Calculated properties

We ran LAK on r2SCAN geometries on an H atom (neighbours Zn at 1.64 Å (which has 3 O), Ga at 1.69 Å (4 O); nearest O at 2.31 and 2.52 Å) at an O vacancy holding one H (charge +1; as H on metal; the missing O was bonded to 2 Ga and 1 Zn; nearest metals Ga at 1.6 Å, Zn at 1.9 Å, Ga at 2.1 Å, Zn at 3.4 Å and Zn at 3.7 Å) in amorphous Ga-Zn oxide (Ga:Zn = 2:1) (remark: such values missed their lab check, which had only other elements; a learned potential made the glass) and found that its NQCC C_Q for ²H is 0.067 MHz and its asymmetry parameter η of the electric field gradient tensor is 0.55.

We ran HSE06 ΔSCF on r2SCAN+rVV10 geometries on a Cl atom (bonded to Nb, and to Al of the surface; one of 3 alike) of intact adsorbed NbCl5 on bare α-Al2O3(0001) (coverage 0.73 per nm²) (remark: its lab check passed, but had no case like this; at best metastable, as a reacted form is lower) and found that its Cl 2p3/2 binding energy (referenced to the vacuum level of the adsorbate-free surface, calibrated to one measured line) is 204.70 eV.

When (Y, Ta)-codoped t-Hf0.5Zr0.5O2 (P42/nmc) with dopants on 6.25% and 6.25% of cation sites, respectively (clamped to the polar phase's (001) plane at 0% biaxial strain, in its own lowest orientation, one quasi-random Hf14Zr14Y2Ta2O64 cell) is calculated with r²SCAN (remark: the same calculation in r2SCAN+rVV10 missed its lab check), the total energy relative to the ferroelectric orthorhombic (Pca2_1) film is 40.7 meV per formula unit.

We ran HISS on interstitial H near the interface of Al2SiO5 on GaN(0001) (1.8 Å into the GaN from interface 1, the Ga face, (0001), of GaN against Al2SiO5, bonded to 1 N at charge +1, bonded to 1 Ga at charge -1) (remark: one site in one model; the H stays a proton, with its electrons on the stack's own atoms; its depth differs with its charge; the same calculation in HSE06 missed its lab check) and found that its spacing of the (q/q−1) and (q+1/q) charge transition levels, U_eff = ε(q/q−1) − ε(q+1/q), at q = 0 is -1.38 eV.

We ran r²SCAN on an isolated [10-10] nanowire with a diameter of 0.78 nm, made of Ti [P6_3/mmc] (14 atoms per repeat) (remark: partly reconstructed from the ideal cut; a lower magnetic state may have been missed; magnetic here, unlike the bulk, perhaps spuriously; functionals differ widely on its moments) and found that its highest atom-resolved magnetic moment is 0.68 μ_B, its lowest signed atom-resolved magnetic moment (positive along the largest moment) is -0.54 μ_B and its summed site magnetic moments Σm_i per 14-atom cell is 1.13 μ_B.

We ran r²SCAN on Au on In's site in zinc-blende InP [F-43m] (in its lowest form at each charge) (remark: the spin is unsure) and found that its lowest principal elastic dipole moment at charge 0 (positive sign: defect expands the lattice) is -5.9 eV, its median of the three elastic dipole tensor eigenvalues for the defect with charge 0 (positive when the crystal tends to expand) is -5.2 eV and its maximum eigenvalue of the elastic dipole tensor Pij for q = 0 (positive = expansive) is 0.3 eV.

We ran harmonic transition-state theory on optB88-vdW//rev-vdW-DF2 on the reaction Ni(cyclo[CCHCHCHCH])(NO)* → Ni(NO)* + cyclo[CCHCHCHCH]* on Ni-terminated δ-Ni2Si(100) (axes b < a < c) (remark: the same calculation in rev-vdW-DF2 missed its lab check on barriers; an adsorbate's ring lies on the surface, and has nearly left its metal) and found that its log10 kf(200 °C) in s⁻¹ is 6.2, its log10 kf(300 °C) in s⁻¹ is 7.4 and its log10 kf(400 °C) in s⁻¹ is 8.2.

When a Bi substitutional on Y (BiY) in cubic Y2O3 (charge -1, spin 1/2, on the Y site with 6 O at a mean 2.28 Å, about C3 symmetry, nucleus: O with 3 Y at 2.20 to 2.30 Å and 1 Bi at 2.37 Å, 2.37 Å from the atom with the most spin, mean of 3 alike) is calculated with HSE06 (remark: this charge is never the stable one), the net p-electron spin within the atom's projector augmented-wave sphere is 0.030 electrons.

We ran LDA on perovskite BaZrO3 with 1 Ba vacancy and 1 O vacancy in 8 formula units (lowest arrangement found, stress-free, space group Amm2, pseudocubic axes a ≤ b ≤ c, single domain at 0 K and fixed strain) (remark: not checked against measurements) and found that its effective dielectric constant along the c axis over a ±1 MV/cm field range is 37.8, its field-induced polarization at 1 MV/cm along the c axis is 3.26 μC/cm2 and its stored energy density at 1 MV/cm along the c axis is 1.62 J/cm³.

When the gas-phase dissociative electron attachment e⁻ + GeCl3(NHMe) → GeCl2(NHMe)⁻ + Cl is calculated with CCSD(T)//ωB97X-D3(BJ) (remark: not checked against measurements), the thermodynamic threshold energy at 0 K is 0.79 eV.

We ran r2SCAN molecular dynamics on one impact of a neutral 50 eV Ar atom on initially bare monoclinic HfO2(-111), after adding 10.7 HF per nm² (incident along the normal, on a line that passes 1.26 Å from H 0.3 Å below the top and 1.79 Å from F 0.2 Å below the top, slab at 0 K, depths below the host's highest atom, negative above it) (remark: one trajectory, not a mean) and found that its depth of the projectile at t = 0.8 fs is -2.54 Å, its depth of the projectile at t = 5 fs is -1.89 Å, its depth of the projectile at t = 9.2 fs is -1.24 Å, its depth of the projectile at t = 13.5 fs is -0.59 Å, its depth of the projectile at t = 17.9 fs is 0.06 Å and its depth of the projectile at t = 22.5 fs is 0.70 Å.

We ran HISS on a Be substitutional on B (BeB) in hexagonal BN (net spin 1 μB at charge 0 and 0 μB at charge -1) (remark: this method missed its lab check) and found that its (-/0) acceptor level above the valence band is 1.03 eV and its (-/0) acceptor level below the conduction band is 5.23 eV. When BN (cubic (zincblende), F-43m) is measured, the defect level above the valence band is 0.23 eV (single crystal, for Be, acceptor, activation energy from electrical properties). When BN (cubic, F-43m) is measured, the defect level above the valence band is 0.23 eV (for Be, acceptor, activation energy).

When a shorted capacitor of wurtzite Al0.67Sc0.33N (0001) on Pt(111) and under Ti(0001) (8 cation planes thick, ordered alloy with zigzag chains of the rarer cation, fcc Pt and hcp Ti strained to fit the film, single domain, polarized toward the top interface) is calculated with LDA on r2SCAN+rVV10 geometries (remark: the same calculation in HSE06 missed its lab check; an electrode reconstructed; an interface reacted), the n-type Schottky barrier with polarisation pointing away from the interface is 1.18 eV, the electron injection barrier at the electrode to which the polarization points is 0.55 eV, the Φp (P pointing away from the interface) is 1.26 eV and the Φp (P pointing toward the interface) is 1.88 eV.

When CH3O adsorbed on Mo(110) precovered with 5.3 Cl per nm² (1.12 nm² cell) is calculated with RPBE//rev-vdW-DF2 (remark: the same calculation in rev-vdW-DF2 missed its lab check on clean surfaces), the formation energy referenced to gas-phase CH4, H2O and H2 is 0.88 eV and the adsorption energy difference from the bare surface (positive if weaker) is 0.58 eV.

When the gas-phase dissociation NiF(iPr-amd)⁺ → Ni(iPr-amd)⁺ + F (iPr-amd: N,N'-diisopropylacetamidinato) is calculated with ωB97M-V//ωB97X-D3(BJ) (remark: not checked against measurements; a ground state's spin is unsure), the E_diss at 0 K is 3.71 eV.

When P inserted interstitially at a Σ3 symmetric tilt grain boundary in BCC W (boundary plane (111), tilt axis [1-10]) (one P atom per 0.17 nm² of boundary, pulled along its normal at 0 K with the lateral lattice held, 30-site bicrystal 4.5 Å across at its narrowest with boundaries 14 Å apart, strain counted from the clean bicrystal's length, tension positive) is calculated with r²SCAN (remark: a rearranged structure's, as it has already given way in part), the normal stress under 18% tensile strain is 24.8 GPa, the normal stress under 21% tensile strain is 29.4 GPa and the normal stress under 24% tensile strain is 30.7 GPa.

We ran HSE06 on an O vacancy in amorphous In-Zn oxide (In:Zn = 5:1) (mean over 7 sites with 3 In around the O site, Fermi level at the conduction band minimum, against ½O2) (remark: a learned potential made the glass; not checked against measurements) and found that its formation energy in charge state +2 is 2.00 eV.

When an extra Mo atom in amorphous Ge2As3Se5 (Fermi level at mid-gap) is calculated with r2SCAN+rVV10 on r2SCAN geometries (remark: not checked against measurements; a learned potential made the glass; no lower charge was tried; the guest binds to a flaw of the glass in some cells), the thermodynamically stable charge state is 0.00 e.

When a Cr substitutional on Ge (CrGe) in rutile GeO2 (in its lowest form at each charge) is calculated with DD-r2SCAN (remark: the supercell may bias an open shell's anisotropy; not checked against measurements), the lowest eigenvalue of the elastic dipole tensor in charge state +1, with the Fermi level at the VBM (positive for lattice expansion) is -2.7 eV, the P2 (principal elastic dipole components ordered P1 ≤ P2 ≤ P3, positive = expansive), q = +1, EF = E_VBM is 0.0 eV and the maximum principal elastic dipole, charge +1, EF − E_VBM = 0 (positive for expansion) is 2.1 eV.

When the reaction GaCl3(g) + H* → GaCl2* + HCl(g) (exchange with a surface group; the molecule's Cl atom bonds to the surface group's H atom, and the rest of the molecule stays on the surface) at a surface N adatom on H-covered AlN(0001) with a 2×2 N-adatom reconstruction (1.00 nm² cell) is calculated with r2SCAN+rVV10, the zero-point correction to E_ads before reaction is 0.03 eV and the ZPE(separated products) − ZPE(separated reactants) is -0.13 eV.

When AlN:Ca,Hf (8.33 and 8.33 cat%, respectively), layered hexagonal structure with the layers fixed flat (clamped to the wurtzite phase's (0001) plane at +2% biaxial strain, one quasi-random Al40Ca4Hf4N48 cell) is calculated with r2SCAN+rVV10, the mean qB(Al) is 2.52 e, the mean qB(Ca) is 1.37 e, the mean qB(Hf) is 2.35 e and the mean qB(N) is -2.40 e.

We ran HSE06 on Sb on Si's site next to interstitial Si in diamond cubic Si [Fd-3m] (net spin 0 μB at charge +3 and 1 μB at charge +2, in a metastable form at charge +2) (remark: the pair isn't bound at some charges; such values missed their lab check) and found that its Franck–Condon relaxation energy in charge state +3 after a vertical transition from charge state +2 is 0.32 eV, its Huang–Rhys factor in charge state +3, starting from the geometry of charge state +2 is 17, its ħΩ (charge +3, +3/+2 configuration coordinate) is 20 meV, its Franck–Condon relaxation energy in charge state +2 after a vertical transition from charge state +3 is 0.20 eV, its Huang–Rhys factor in charge state +2, starting from the geometry of charge state +3 is 10 and its ħΩ (charge +2, +3/+2 configuration coordinate) is 20 meV.

When an ordered monolayer of the phosphonic acid C11H25O4P (R-PO(OH)2 → RPO3H* + ½ H2, R = 11-hydroxyundecyl) on bare Ir(111) is calculated with rev-vdW-DF2 (remark: not checked against measurements; a thicker slab probably binds a little more strongly; a small difference, which magnifies errors), the ΔE per added molecule (3.93 → 4.49 molecules/nm², ΔE < 0 favorable) is -1.7 eV and the ΔE per added molecule (4.49 → 5.24 molecules/nm², ΔE < 0 favorable) is -1.6 eV.

When an ordered monolayer of the amine C4H11N (R-NH2 → RNH2*, R = butyl) on bare tetragonal SrTiO3(001), SrO-ended (4.95 molecules per nm², 3 per cell) is calculated with rev-vdW-DF2 (remark: this kind of calculation missed its lab check), the coating thickness t (highest atom of the surface before coating to highest atom of the monolayer, H ignored) is 6.5 Å.

When the isolated Ta adatom on Rh(111) at an A step (square microfacet) is calculated with transition-state theory on RPBE with PBEsol's prefactor (remark: the same calculation in r2SCAN+rVV10 missed its lab check on barriers; the adatom is metastable, as it's lower once it enters or rearranges the surface), the rate constant k(25 °C) per path for terrace hops is 790000 s⁻¹, the rate constant k(100 °C) per path for terrace hops is 1.6e+07 s⁻¹, the rate constant k(250 °C) per path for terrace hops is 4.8e+08 s⁻¹ and the rate constant k(400 °C) per path for terrace hops is 3.2e+09 s⁻¹.

When the homogeneous gas-phase protolytic reaction between WClF5 and HCl producing WCl2F4 and HF is calculated with ωB97M-V//ωB97X-D3(BJ), the Eckart tunneling coefficient of the highest-lying transition state at 100 °C is 1.2, the Eckart tunneling coefficient of the highest-lying transition state at 200 °C is 1.1, the Eckart tunneling coefficient of the highest-lying transition state at 300 °C is 1.1 and the Eckart tunneling coefficient of the highest-lying transition state at 400 °C is 1.1.

We ran binary-encounter-Bethe (BEB) theory on G0W0 levels//ωB97X-D3(BJ) on gaseous SbCl3(SMe2) (name: trichloro(dimethyl sulfide)antimony) (remark: not checked against measurements) and found that its total EI cross section (70 eV) is 25.4 Å², its total EI cross section (100 eV) is 24.0 Å², its total EI cross section (200 eV) is 18.2 Å², its total EI cross section (500 eV) is 10.3 Å² and its total EI cross section (1000 eV) is 6.12 Å².

We ran ωB97M-V/SMD//B3LYP-D4 with no outer waters on the aqueous [Te(C6H4O2)(OH)2] complex (seesaw, singlet, ligand bound by 2 phenolic O; ligand, in any protonation state: catecholate) and found that its lowest Wiberg bond order from Te to the ligand's phenolic O is 0.50, its highest Wiberg bond order from Te to the ligand's phenolic O is 0.66, its smallest Wiberg bond order among the Te–OH bonds is 0.66 and its largest Te–O(hydroxo) Wiberg bond index is 0.74.

We ran r²SCAN on interstitial Ti in zinc-blende GaP [F-43m] (in the lowest form on its migration path) (remark: not checked against measurements) and found that its one third of the trace of the isotropic elastic dipole tensor, Tr(P)/3, in the +1 charge state with the Fermi energy at the valence-band edge (positive if the defect expands the lattice) is 6.9 eV.

When an O atom (bonded to 2 Ga and 1 Zn; 2.57 Å from the defect) at interstitial H (charge -1; as a hydroxyl; nearest metals Zn at 2.4 Å, In at 2.6 Å, Ga at 2.6 Å, Ga at 2.6 Å and Zn at 2.7 Å) in amorphous indium gallium zinc oxide with an atomic ratio of In:Ga:Zn = 1:3:6 is calculated with LAK on r2SCAN geometries (remark: such values missed their lab check; a learned potential made the glass; metals trap two of the electrons, and in HSE06 such forms are almost never as stable as charge +1), the ¹⁷O quadrupolar coupling constant C_Q is 4.75 MHz.

We ran vdW-DF2 on HBr adsorbed on the clean TiC(100) surface (coverage 0.82 per nm², intact) (remark: the same calculation in r2SCAN+rVV10 missed its lab check; at best metastable, as a reacted form is lower in r2SCAN+rVV10) and found that its binding energy to the surface (negative if bound) is -0.23 eV.

We ran r2SCAN+rVV10 on the etch step (*Si)3CH + HF(g) + H2O(g) → (*Si)3CF + H2(g) + H2O(g) (HF replacing H, with H2O as the proton's relay) on 4H-SiC(000-1), with one H on each top C atom (0.98 nm² cell) (remark: on the hexagonally stacked one of this polytype's two terraces) and found that its C–F distance of the newly created bond at the product geometry is 1.46 Å.